Simulation summary

We ran r2SCAN meta-GGA on MgSn8 (space group I4/mmm, No. 139) (on the lattice of MgIn8) and found that its lowest zone-center optical phonon frequency (negative if imaginary) is -26.31 1/cm.